Calculations on K2Sn2Se3 (#198) with rev-vdW-DF2 yield a magnetization M of 0.00 μ_B/atom.
Calculations on K6PbMgSc4S12 (P2/m) with HSE yield a ρ_calc of 3.04 g/cm³ and a decomposition energy ΔE_d (compound minus competing phases) of 53 meV per atom.
Calculations on Cu2IrO5 (#52) with r²SCAN yield a ρ_calc of 8.12 g/cm³, a cohesive energy E_c of 4.34 eV per atom and a density of states at the Fermi level of 0.498 per eV per atom.
Calculations on GaTa3N6 (C2) with r²SCAN yield a computed band gap of 2.08 eV.
With r²SCAN, we obtain for Sc4AlN5 (#31) a heat of formation of -2.03 eV per atom.
Calculations on Nb6NiAl (#200) with r²SCAN yield a magnetization M of 0.22 μ_B/atom.
Calculations on Pu5AgHg2 (I4/mmm) with r²SCAN yield a ρ_calc of 13.67 g/cm³, a decomposition energy ΔE_d (compound minus competing phases) of -12 meV per atom, a cohesive energy E_c of 2.73 eV per atom and a density of states at the Fermi level of 1.63 per eV per atom.
Calculations on AlIrO3 (#194) with r²SCAN yield a mean atomic volume of 9.9 A^3/atom.
With r²SCAN, we obtain for a Li2Mn2GaTe5(101) slab (#5) an E_surf of 0.33 J/m2.
With r²SCAN, we obtain for a Mn2Al3(111) slab (#213) a vacuum work function of 4.31 eV.
Calculations on Rb3MnGa2O6(OH)4 (#3) with HSE yield a computed band gap of 1.73 eV.
Calculations on CoPd17Si9 (#38) with r²SCAN yield a ρ_calc of 9.28 g/cm³, a decomposition energy ΔE_d (compound minus competing phases) of 26 meV per atom, a cohesive energy E_c of 4.95 eV per atom and a density of states at the Fermi level of 0.17 per eV per atom.
With r²SCAN, we obtain for BaPdSc2O6 (#62) a ρ_calc of 5.34 g/cm³, a decomposition energy ΔE_d (compound minus competing phases) of 97 meV per atom and a cohesive energy E_c of 5.79 eV per atom.
Calculations on ZrTiCrMn3 (P63mc) with r²SCAN yield a computed band gap of 0.00 eV.
With r2SCAN+rVV10, we obtain for Au2WSiTe5 (#2) a ρ_calc of 8.38 g/cm³ and a density of states at the Fermi level of 0.21 per eV per atom.
Calculations on PtSbS (#198) with rev-vdW-DF2 yield a ρ_calc of 9.50 g/cm³, a decomposition energy ΔE_d (compound minus competing phases) of 6 meV per atom and a density of states at the Fermi level of 0.46 per eV per atom.
With r²SCAN, we obtain for LaCo9Si4 (#140) a maximum local moment m_max of 1.66 μB, a saturation magnetization of 0.68 T, a magnitude of the spin polarisation P at the Fermi energy of 45 % and an energy of the lowest non-ferromagnetic order relative to the ferromagnetic state of 21 meV per magnetic atom.
Calculations on YAl3Se6 (#162) with r2SCAN+rVV10 yield a heat of formation of -1.25 eV per atom.
With r²SCAN, we obtain for SmScRu2Si2 (#31) a shear modulus G of 54 GPa and a Young's modulus of elasticity of 143 GPa.
With r²SCAN, we obtain for Ta7B2 (#47) a mean atomic volume of 15.1 A^3/atom.
With r2SCAN+rVV10, we obtain for ScNbSe4 (#1) (remark: the magnetic order is undecided) a magnetization M of 0.05 μ_B/atom.
With r²SCAN, we obtain for a Sr2FeTi2N5(107) slab (#71) an E_surf of 1.30 J/m2.
Calculations on CoAl2 (P-62m) (no spin) with r²SCAN yield a heat of formation of -0.33 eV per atom.
Calculations on SrCrCoPdP3 (#62) with r²SCAN yield a heat of formation of -0.68 eV per atom.
With r²SCAN, we obtain for ScGaO2 (#2) a heat of formation of -2.76 eV per atom.
Calculations on Y2ScN3 (#12) with r²SCAN yield a ρ_calc of 5.30 g/cm³ and a cohesive energy E_c of 6.33 eV per atom.
With optB86b-vdW, we obtain for Bi2SnSb2Se4 (#164) a heat of formation of -0.31 eV per atom.
Calculations on ScW2CoB3 (#63) with r²SCAN yield a shear modulus G of 197 GPa and a Young's modulus of elasticity of 475 GPa.
With r²SCAN, we obtain for Cs9(CN)2Cl7 (Cm) a ρ_calc of 3.80 g/cm³ and a cohesive energy E_c of 3.68 eV per atom.
Calculations on PbSn3Se4 (#221) with r2SCAN+rVV10 yield a heat of formation of -0.49 eV per atom.
With r²SCAN, we obtain for GaHfN2 (P3m1) a heat of formation of -1.17 eV per atom.
With r2SCAN+rVV10, we obtain for Ti2Ni3Bi3 (#9) a mean atomic volume of 19.9 A^3/atom.